DFT results

Q: What does ωB97M-V//ωB97X-D3(BJ) give for the gas-phase dissociation SiH3(dmp)⁺ (rearranged) → SiH2(dmp) + H⁺ (dmp: 3-dimethylaminopropyl) (remark: not checked against measurements)?
A: The 0 K dissociation energy is 9.62 eV.

Q: What does ωB97M-V//ωB97X-D3(BJ) give for the gas-phase dissociation Ta(NtBu)F⁻ → Ta(NtBu)⁻ + F (remark: not checked against measurements)?
A: The 0 K dissociation energy is 7.09 eV.

Task: estimate the ωB97M-V//ωB97X-D3(BJ) result for the gas-phase dissociation BOCl2⁺ (rearranged) → BCl2⁺ + O (remark: not checked against measurements).
Answer: 0 K dissociation energy 2.61 eV

Q: What does ωB97M-V//ωB97X-D3(BJ) give for the gas-phase dissociation SnMe2F2⁺ → SnMe2F + F⁺ (remark: not checked against measurements)?
A: The 0 K dissociation energy is 12.47 eV.

Q: What does ωB97M-V//ωB97X-D3(BJ) give for the gas-phase dissociation SiF2(NEt2)⁺ → SiF2 + NEt2⁺ (rearranged) (remark: not checked against measurements)?
A: The 0 K dissociation energy is 0.08 eV.

Task: estimate the ωB97M-V//ωB97X-D3(BJ) result for the gas-phase dissociation InCl3(PH3)⁺ (in loosely held pieces) → InCl3 + PH3⁺ (remark: not checked against measurements; DFT may falsely share the charge between the ion's pieces).
Answer: 0 K dissociation energy 0.85 eV

Q: What does ωB97M-V//ωB97X-D3(BJ) give for the gas-phase dissociation SbPhCl2⁻ → SbCl2 + Ph⁻ (remark: not checked against measurements)?
A: The 0 K dissociation energy is 3.51 eV.

Task: estimate the ωB97M-V//ωB97X-D3(BJ) result for the gas-phase dissociation SiMe2(nBu)⁺ → SiMe2⁺ + nBu (remark: not checked against measurements).
Answer: 0 K dissociation energy 4.57 eV

Q: What does ωB97M-V//ωB97X-D3(BJ) give for the gas-phase dissociation YCl2(OiPr)⁺ → YCl2 + OiPr⁺ (rearranged) (remark: not checked against measurements)?
A: The 0 K dissociation energy is 1.30 eV.

Task: estimate the ωB97M-V//ωB97X-D3(BJ) result for the gas-phase dissociation HfMeF⁺ → HfMe⁺ + F (remark: not checked against measurements; spin-contaminated).
Answer: 0 K dissociation energy 6.18 eV

Q: What does ωB97M-V//ωB97X-D3(BJ) give for cleavage of free YFCl2⁺ into YFCl and Cl with the charge retained on the Cl fragment (remark: not checked against measurements)?
A: The 0 K dissociation energy is 7.81 eV.

Task: estimate the ωB97M-V//ωB97X-D3(BJ) result for the gas-phase dissociation BMe3(PH3)⁺ → BMe2(PH3) + CH3⁺ (remark: not checked against measurements).
Answer: 0 K dissociation energy 4.62 eV